Calculated properties

| formula | system | method | remark | result |
|---|---|---|---|---|
| amorphous SiO2 (low density) | one Ar atom | transition-state theory on r2SCAN+rVV10 | not checked against measurements; the glass is a bond-switching model; uncertain by an order of magnitude or more; a real film may be far more permeable; in some cells the top is approximate, as no saddle converged | 5-cell median of log₁₀ permeability at 25 °C in the dilute limit, with permeability in mol·m/(m²·s·Pa) -14.2; 5-cell median of log₁₀ permeability at 200 °C in the dilute limit, with permeability in mol·m/(m²·s·Pa) -14.0; 5-cell median of log₁₀ permeability at 400 °C in the dilute limit, with permeability in mol·m/(m²·s·Pa) -13.9; 5-cell median of log₁₀ permeability at 900 °C in the dilute limit, with permeability in mol·m/(m²·s·Pa) -13.8 |
| amorphous Si2N2O | one N2 molecule, at one cell's bottleneck, in a ring of 8 Si, 6 N and 2 O atoms, centred 1.54 Å from the nearest atom of the undisturbed glass, closest contact N to O 2.27 Å | transition-state theory on r2SCAN+rVV10 | not checked against measurements; a learned potential made the glass; for the intact gas, which may also react with the glass; uncertain by an order of magnitude or more; a real film may be far more permeable | log10 P at 25 °C for that cell (dilute-gas permeability P in mol/(m·s·Pa)) -90.7; log10 P at 200 °C for that cell (dilute-gas permeability P in mol/(m·s·Pa)) -62.9; log10 P at 400 °C for that cell (dilute-gas permeability P in mol/(m·s·Pa)) -48.7; log10 P at 900 °C for that cell (dilute-gas permeability P in mol/(m·s·Pa)) -34.3 |